Calculated properties

1. Na3BiO4 in P2/c, monoclinic: r²SCAN ρ_calc 5.48 g/cm³, E_compound − E_competing phases -73 meV/atom, cohesion energy 3.64 eV atom⁻¹